Computed values

* CrNi3 [P4/mmm], Co_Ni (next to 12 Ni), 1 in every 27 substituted: DFT (r2SCAN) (remark: doubtful: the cell isn't fully relaxed) density of states within about 0.4 eV of the Fermi level 1.063 states/eV per atom, spin polarisation near the Fermi level -36.54 %, net spin moment of the cell 17.92 μB, largest spin moment on one atom 2.574 μB
* Hf3S3Se2Te [P3m1], Cl_Te, 1 in every 4 substituted: r2SCAN+D3(BJ) density of states within about 0.4 eV of the Fermi level 0.231 states/eV per atom
* AgCu3Al12 [Fmmm], Au_Cu (next to 4 Ag and 8 Al), 1 in every 6 substituted: DFT (LDA) density of states within about 0.4 eV of the Fermi level 0.291 states/eV per atom
* Si6CGe5 [Pm], neutral Va_Si (site 2 of 6), 24-atom supercell: DFT (r2SCAN) density of states within about 0.4 eV of the Fermi level 0.165 states/eV per atom
* Sc4PSe2S [P2/m], I_S, 1 in every 4 substituted: DFT (r2SCAN) density of states within about 0.4 eV of the Fermi level 0.485 states/eV per atom
* ZrTa2 [Fd-3m], neutral Ta_Zr, 24-atom supercell: DFT-PBEsol density of states within about 0.4 eV of the Fermi level 1.657 states/eV per atom
* Pd8AuSn6 [R-3], Pt_Pd (12-fold site), 1 in every 16 substituted: MS1 density of states within about 0.4 eV of the Fermi level 0.382 states/eV per atom
* Co3GaAl3 [R-3m], neutral Al_Ga, 28-atom supercell: optB88-vdW density of states within about 0.4 eV of the Fermi level 0.531 states/eV per atom, spin polarisation near the Fermi level 8.91 %, net spin moment of the cell 2.607 μB, largest spin moment on one atom 0.232 μB
* InAlAs2 [Amm2], Sb_As (next to 1 As), 1 in every 18 substituted: N12 density of states within about 0.4 eV of the Fermi level 0.335 states/eV per atom
* Zr2Ti3NbN6 [P3m1], Hf_Zr (site 1 of 2), 1 in every 8 substituted: DFT (r2SCAN) density of states within about 0.4 eV of the Fermi level 0.391 states/eV per atom
* SmPdP [P63/mmc], Co_Pd, 1 in every 8 substituted: DFT-PBEsol (remark: doubtful) density of states within about 0.4 eV of the Fermi level 2.590 states/eV per atom, spin polarisation near the Fermi level 88.40 %, net spin moment of the cell 42.89 μB, largest spin moment on one atom 5.475 μB
* Sn2Si4C3Ge3 [Pm], neutral Si-on-Sn antisite (next to 1 C), 24-atom cell: hybrid DFT (HSE06) density of states within about 0.4 eV of the Fermi level 0.173 states/eV per atom
* YRh4CuGa2 [P4/mmm]: DFT (r2SCAN) density of states within about 0.4 eV of the Fermi level 0.481 states/eV per atom
* FeCoNi3Pt3 [C2/m]: DFT (r2SCAN) density of states within about 0.4 eV of the Fermi level 0.740 states/eV per atom, spin polarisation near the Fermi level -64.33 %, shear modulus (Hill average) 104.6 GPa, Young's modulus (Hill average) 271.4 GPa, largest spin moment on one atom 3.419 μB, Poisson's ratio (Hill average) 0.297
* Sr3Mn2FeO9 [P3m1], neutral Va_Sr (site 2 of 3), 45-atom supercell: DFT (r2SCAN) (remark: doubtful) density of states within about 0.4 eV of the Fermi level 0.234 states/eV per atom
* Nb6WZn [I4/mmm], neutral Va_Nb (8-fold site), 32-atom supercell: hybrid DFT (HSE06) density of states within about 0.4 eV of the Fermi level 0.831 states/eV per atom